scalar-relativistic Hartree-Fock run on isolated Ta⁰–Os⁰ atom pair, b = 0 trajectory on the lowest electronic state found, as a function of relative translational energy (remark: not checked against measurements; lacks spin-orbit coupling, which matters here) finished: distance of closest approach (at 1 eV) = 1.985 Å, distance of closest approach (at 3 eV) = 1.839 Å, distance of closest approach (at 10 eV) = 1.631 Å, distance of closest approach (at 30 eV) = 1.430 Å, distance of closest approach (at 100 eV) = 1.197 Å
scalar-relativistic MP2 run on isolated Co⁰–Pb⁰ atom pair, b = 0 trajectory on the lowest electronic state found, as a function of relative translational energy (remark: not checked against measurements; lacks spin-orbit coupling, which matters here) finished: distance of closest approach (at 100 eV) = 1.144 Å
scalar-relativistic LDA run on an isolated pair of neutral Al and Cs atoms, lowest electronic state found, head-on collision, by centre-of-mass energy (remark: not checked against measurements) finished: distance of closest approach (at 1000 eV) = 0.552 Å, distance of closest approach (at 3000 eV) = 0.370 Å
scalar-relativistic MP2 run on isolated Cr⁰–Ge⁰ atom pair, b = 0 trajectory on the lowest electronic state found, as a function of relative translational energy (remark: not checked against measurements) finished: distance of closest approach (at 1 eV) = 1.889 Å, distance of closest approach (at 3 eV) = 1.735 Å, distance of closest approach (at 10 eV) = 1.506 Å, distance of closest approach (at 30 eV) = 1.262 Å, distance of closest approach (at 100 eV) = 0.996 Å, distance of closest approach (at 300 eV) = 0.762 Å
scalar-relativistic MP2 run on isolated P⁰–Cr⁰ atom pair, b = 0 trajectory on the lowest electronic state found, as a function of relative translational energy (remark: not checked against measurements) finished: distance of closest approach (at 3000 eV) = 0.2985 Å
scalar-relativistic ωB97M-V run on an isolated pair of neutral He and Tl atoms, lowest electronic state found, head-on collision, by centre-of-mass energy (remark: not checked against measurements; lacks spin-orbit coupling, which matters here) finished: distance of closest approach (at 1 eV) = 1.901 Å, distance of closest approach (at 3 eV) = 1.587 Å, distance of closest approach (at 10 eV) = 1.255 Å, distance of closest approach (at 30 eV) = 0.977 Å, distance of closest approach (at 100 eV) = 0.700 Å
scalar-relativistic MP2 run on isolated Ni⁰–Ge⁰ atom pair, b = 0 trajectory on the lowest electronic state found, as a function of relative translational energy (remark: not checked against measurements) finished: distance of closest approach (at 300 eV) = 0.779 Å
scalar-relativistic r²SCAN run on isolated Ne⁰–Ni⁰ atom pair, b = 0 trajectory on the lowest electronic state found, as a function of relative translational energy (remark: not checked against measurements) finished: distance of closest approach (at 1000 eV) = 0.4084 Å, distance of closest approach (at 3000 eV) = 0.2655 Å
scalar-relativistic CCSD(T) run on isolated Cl⁰–Ge⁰ atom pair, b = 0 trajectory on the lowest electronic state found, as a function of relative translational energy (remark: not checked against measurements) finished: distance of closest approach (at 1000 eV) = 0.512 Å
scalar-relativistic LDA run on isolated Rb⁰–Y⁰ atom pair, b = 0 trajectory on the lowest electronic state found, as a function of relative translational energy (remark: not checked against measurements) finished: distance of closest approach (at 1 eV) = 2.394 Å, distance of closest approach (at 3 eV) = 2.137 Å, distance of closest approach (at 10 eV) = 1.820 Å, distance of closest approach (at 30 eV) = 1.513 Å, distance of closest approach (at 100 eV) = 1.183 Å, distance of closest approach (at 300 eV) = 0.898 Å
scalar-relativistic LDA run on an isolated pair of neutral Kr and Sn atoms, lowest electronic state found, head-on collision, by centre-of-mass energy (remark: not checked against measurements) finished: distance of closest approach (at 1 eV) = 2.317 Å, distance of closest approach (at 3 eV) = 2.093 Å, distance of closest approach (at 10 eV) = 1.799 Å, distance of closest approach (at 30 eV) = 1.509 Å, distance of closest approach (at 100 eV) = 1.188 Å, distance of closest approach (at 300 eV) = 0.926 Å
scalar-relativistic ωB97M-V run on an isolated pair of neutral S and Cl atoms, lowest electronic state found, head-on collision, by centre-of-mass energy (remark: not checked against measurements) finished: distance of closest approach (at 1000 eV) = 0.4341 Å, distance of closest approach (at 3000 eV) = 0.2704 Å
scalar-relativistic LDA run on isolated Zr⁰–Pd⁰ atom pair, b = 0 trajectory on the lowest electronic state found, as a function of relative translational energy (remark: not checked against measurements) finished: distance of closest approach (at 1 eV) = 1.701 Å, distance of closest approach (at 3 eV) = 1.649 Å, distance of closest approach (at 10 eV) = 1.528 Å, distance of closest approach (at 30 eV) = 1.357 Å, distance of closest approach (at 100 eV) = 1.125 Å, distance of closest approach (at 300 eV) = 0.908 Å
scalar-relativistic LDA run on an isolated pair of neutral Sn and Hf atoms, lowest electronic state found, head-on collision, by centre-of-mass energy (remark: not checked against measurements; lacks spin-orbit coupling, which matters here) finished: distance of closest approach (at 1 eV) = 1.980 Å, distance of closest approach (at 3 eV) = 1.901 Å, distance of closest approach (at 10 eV) = 1.733 Å, distance of closest approach (at 30 eV) = 1.511 Å, distance of closest approach (at 100 eV) = 1.231 Å
scalar-relativistic LDA run on isolated Ag⁰–Ba⁰ atom pair, b = 0 trajectory on the lowest electronic state found, as a function of relative translational energy (remark: not checked against measurements) finished: distance of closest approach (at 1 eV) = 2.097 Å, distance of closest approach (at 3 eV) = 1.971 Å, distance of closest approach (at 10 eV) = 1.749 Å, distance of closest approach (at 30 eV) = 1.502 Å, distance of closest approach (at 100 eV) = 1.223 Å, distance of closest approach (at 300 eV) = 0.983 Å
scalar-relativistic r²SCAN run on isolated Ga⁰–As⁰ atom pair, b = 0 trajectory on the lowest electronic state found, as a function of relative translational energy (remark: not checked against measurements) finished: distance of closest approach (at 1 eV) = 1.773 Å, distance of closest approach (at 3 eV) = 1.668 Å, distance of closest approach (at 10 eV) = 1.480 Å, distance of closest approach (at 30 eV) = 1.259 Å, distance of closest approach (at 100 eV) = 1.005 Å, distance of closest approach (at 300 eV) = 0.799 Å
scalar-relativistic LDA run on isolated Ar⁰–I⁰ atom pair, b = 0 trajectory on the lowest electronic state found, as a function of relative translational energy (remark: not checked against measurements) finished: distance of closest approach (at 1 eV) = 2.365 Å, distance of closest approach (at 3 eV) = 2.113 Å, distance of closest approach (at 10 eV) = 1.787 Å, distance of closest approach (at 30 eV) = 1.473 Å, distance of closest approach (at 100 eV) = 1.153 Å, distance of closest approach (at 300 eV) = 0.859 Å
scalar-relativistic MP2 run on isolated Ge⁰–Re⁰ atom pair, b = 0 trajectory on the lowest electronic state found, as a function of relative translational energy (remark: not checked against measurements; lacks spin-orbit coupling, which matters here) finished: distance of closest approach (at 1 eV) = 1.826 Å, distance of closest approach (at 3 eV) = 1.741 Å, distance of closest approach (at 100 eV) = 1.125 Å
scalar-relativistic LDA run on an isolated pair of neutral Sr and Hf atoms, lowest electronic state found, head-on collision, by centre-of-mass energy (remark: not checked against measurements; lacks spin-orbit coupling, which matters here) finished: distance of closest approach (at 1 eV) = 2.191 Å, distance of closest approach (at 3 eV) = 1.995 Å, distance of closest approach (at 10 eV) = 1.738 Å, distance of closest approach (at 30 eV) = 1.471 Å, distance of closest approach (at 100 eV) = 1.181 Å
scalar-relativistic LDA run on isolated Ga⁰–Pd⁰ atom pair, b = 0 trajectory on the lowest electronic state found, as a function of relative translational energy (remark: not checked against measurements) finished: distance of closest approach (at 1 eV) = 1.707 Å, distance of closest approach (at 3 eV) = 1.646 Å, distance of closest approach (at 10 eV) = 1.510 Å, distance of closest approach (at 30 eV) = 1.327 Å, distance of closest approach (at 100 eV) = 1.090 Å, distance of closest approach (at 300 eV) = 0.854 Å
scalar-relativistic Hartree-Fock run on an isolated pair of neutral S and In atoms, lowest electronic state found, head-on collision, by centre-of-mass energy (remark: not checked against measurements) finished: distance of closest approach (at 1 eV) = 1.854 Å, distance of closest approach (at 3 eV) = 1.762 Å, distance of closest approach (at 10 eV) = 1.578 Å, distance of closest approach (at 30 eV) = 1.341 Å, distance of closest approach (at 100 eV) = 1.044 Å, distance of closest approach (at 300 eV) = 0.806 Å
scalar-relativistic CCSD(T) run on isolated Ca⁰–Kr⁰ atom pair, b = 0 trajectory on the lowest electronic state found, as a function of relative translational energy (remark: not checked against measurements; less sure, as one determinant describes the pair poorly) finished: distance of closest approach (at 100 eV) = 1.093 Å
scalar-relativistic r²SCAN run on isolated Mg⁰–Cu⁰ atom pair, b = 0 trajectory on the lowest electronic state found, as a function of relative translational energy (remark: not checked against measurements) finished: distance of closest approach (at 1 eV) = 1.765 Å, distance of closest approach (at 3 eV) = 1.616 Å, distance of closest approach (at 10 eV) = 1.368 Å, distance of closest approach (at 30 eV) = 1.121 Å, distance of closest approach (at 100 eV) = 0.874 Å, distance of closest approach (at 300 eV) = 0.655 Å
scalar-relativistic ωB97M-V run on isolated Se⁰–Pb⁰ atom pair, b = 0 trajectory on the lowest electronic state found, as a function of relative translational energy (remark: not checked against measurements; lacks spin-orbit coupling, which matters here) finished: distance of closest approach (at 1 eV) = 1.875 Å, distance of closest approach (at 3 eV) = 1.813 Å, distance of closest approach (at 10 eV) = 1.669 Å, distance of closest approach (at 30 eV) = 1.465 Å, distance of closest approach (at 100 eV) = 1.194 Å
scalar-relativistic PBE0 run on isolated Zn⁰–Cd⁰ atom pair, b = 0 trajectory on the lowest electronic state found, as a function of relative translational energy (remark: not checked against measurements) finished: distance of closest approach (at 1 eV) = 2.263 Å, distance of closest approach (at 3 eV) = 1.976 Å, distance of closest approach (at 10 eV) = 1.662 Å, distance of closest approach (at 30 eV) = 1.391 Å, distance of closest approach (at 100 eV) = 1.113 Å, distance of closest approach (at 300 eV) = 0.866 Å
scalar-relativistic LDA run on isolated As⁰–Cd⁰ atom pair, b = 0 trajectory on the lowest electronic state found, as a function of relative translational energy (remark: not checked against measurements) finished: distance of closest approach (at 1000 eV) = 0.643 Å, distance of closest approach (at 3000 eV) = 0.4616 Å
scalar-relativistic MP2 run on isolated Li⁰–Pb⁰ atom pair, b = 0 trajectory on the lowest electronic state found, as a function of relative translational energy (remark: not checked against measurements) finished: distance of closest approach (at 300 eV) = 0.567 Å, distance of closest approach (at 1000 eV) = 0.3669 Å, distance of closest approach (at 3000 eV) = 0.2283 Å
scalar-relativistic LDA run on an isolated pair of neutral Br and Pt atoms, lowest electronic state found, head-on collision, by centre-of-mass energy (remark: not checked against measurements) finished: distance of closest approach (at 300 eV) = 0.932 Å, distance of closest approach (at 1000 eV) = 0.692 Å, distance of closest approach (at 3000 eV) = 0.510 Å
scalar-relativistic r²SCAN run on isolated Ru⁰–Ir⁰ atom pair, b = 0 trajectory on the lowest electronic state found, as a function of relative translational energy (remark: not checked against measurements) finished: distance of closest approach (at 300 eV) = 0.956 Å, distance of closest approach (at 1000 eV) = 0.729 Å, distance of closest approach (at 3000 eV) = 0.536 Å
scalar-relativistic CCSD(T) run on isolated Na⁰–Nb⁰ atom pair, b = 0 trajectory on the lowest electronic state found, as a function of relative translational energy (remark: not checked against measurements) finished: distance of closest approach (at 30 eV) = 1.260 Å, distance of closest approach (at 100 eV) = 0.948 Å, distance of closest approach (at 300 eV) = 0.697 Å, distance of closest approach (at 1000 eV) = 0.4867 Å, distance of closest approach (at 3000 eV) = 0.3178 Å
scalar-relativistic MP2 run on isolated F⁰–Pt⁰ atom pair, b = 0 trajectory on the lowest electronic state found, as a function of relative translational energy (remark: not checked against measurements) finished: distance of closest approach (at 1000 eV) = 0.507 Å, distance of closest approach (at 3000 eV) = 0.3453 Å
scalar-relativistic MP2 run on isolated Ca⁰–Sc⁰ atom pair, b = 0 trajectory on the lowest electronic state found, as a function of relative translational energy (remark: not checked against measurements) finished: distance of closest approach (at 3000 eV) = 0.3167 Å